Computed values

- orthorhombic samarium aluminate, at 300 K: DFT (r2SCAN) median free path (heat carriers) 58 nm, median speed (heat carriers) 3.4 km/s, median lifetime (heat carriers) 18 ps
- BiTeI [P3m1], holes: HSE06 + spin-orbit coupling Seebeck coefficient at 300 K (doping 1e+18 per cm³) 397 μV/K, Seebeck coefficient at 300 K (doping 1e+19 per cm³) 205 μV/K, Seebeck coefficient at 300 K (doping 1e+20 per cm³) 76 μV/K, Seebeck coefficient at 300 K (doping 1e+21 per cm³) 35 μV/K
- InGeF$_5$ [Immm]: DFT (r2SCAN) (remark: has imaginary modes) electronic permittivity 2.65, refractive index 1.63, birefringence 0.089, reflectance below the gap 0.057, electronic polarisability 9.73 Å³ per formula unit, highest polar longitudinal frequency 634 cm-1
- Cu$_2$Ga$_2$TeS$_3$ [C2], at 600 K: DFT (r2SCAN) frequency below which heat is carried in 100 nm grains (50%) 45 cm-1, frequency below which heat is carried in 100 nm grains (90%) 90 cm-1
- Sr$_2$CuO$_2$I$_2$ [I4/mmm]: r2SCAN+rVV10 mean on site force constant (Sr) 107 N/m, mean on site force constant (Cu) 159 N/m, mean on site force constant (O) 116 N/m, mean on site force constant (I) 57 N/m
- YBiS3 [P21/m]: HSE06 + spin-orbit coupling undoped Seebeck coefficient (best conducting, 900 K) -494 μV/K, undoped Seebeck coefficient (second, 900 K) 489 μV/K, undoped Seebeck coefficient (third, 900 K) 1029 μV/K
- DyNiSb [F-43m]: hybrid DFT (HSE06) electronic permittivity 15.2, refractive index 3.90, birefringence 0.000, reflectance below the gap 0.350, electronic polarisability 12.4 Å³ per formula unit
- CaRh$_3$B$_2$ [P6/mmm], at 600 K: DFT (r2SCAN) (remark: metallic, and in good metals electrons carry most of the heat; by r2SCAN, their part is 78 W/(m K) at 300 K; the lattice part leaves out scattering by electrons, so may be too high) lattice thermal conductivity 7.6 W/(m K), isotopically pure lattice thermal conductivity 7.7 W/(m K), lattice thermal conductivity in 100 nm grains 6.3 W/(m K), lattice thermal diffusivity 2.5 mm²/s, isochoric heat capacity 3.04 MJ/(m³ K), heat capacity weighted anharmonic linewidth percent of frequency 3.7
- Na$_3$MoO$_3$F$_3$ [R3], electron transport: HSE06 + spin-orbit coupling Seebeck coefficient at 300 K (doping 1e+18 per cm³) -633 μV/K, Seebeck coefficient at 300 K (doping 1e+19 per cm³) -435 μV/K, Seebeck coefficient at 300 K (doping 1e+20 per cm³) -242 μV/K, Seebeck coefficient at 300 K (doping 1e+21 per cm³) -83 μV/K
- Ta$_2$Ru$_3$Sn$_2$ [R3m]: DFT (r2SCAN) largest Pockels coefficient 2.32 pm/V, largest n3r 267 pm/V, largest n3r over the permittivity along the field 5.80 pm/V
- manganese(II) tetrafluoroborate (Mn(BF$_4$)$_2$) [Pnma]: r2SCAN+U highest mode slope 0.6 cm-1/GPa, highest mode Gruneisen parameter 0.02, bulk modulus 40 GPa
- Sc2TiRh5B2 [P4/mbm]: r2SCAN + spin-orbit coupling (remark: The undoped crystal's own electrons and holes change the coefficient by 10 μV/K or more up to 10²¹ per cm³ at 300 K, up to 10²¹ at 600 K and up to 10²¹ at 900 K, and the second set's often at heavier doping and lower temperature too. Those values, of which some even have their sign reversed, hang on the overlap, and on giving electrons and holes the same relaxation time. r2SCAN can close a real gap) undoped Seebeck coefficient with scattering by density of states (300 K) 7 μV/K, undoped Seebeck coefficient with scattering by density of states (600 K) 8 μV/K, undoped Seebeck coefficient with scattering by density of states (900 K) 8 μV/K